Formula & Space group & Theory & First-shell ⟨d⟩ at the Zn site [Å] \\
\hline
Sn3Zn5Se7Te & Pm, #6 & rev-vdW-DF2 & 2.555 \\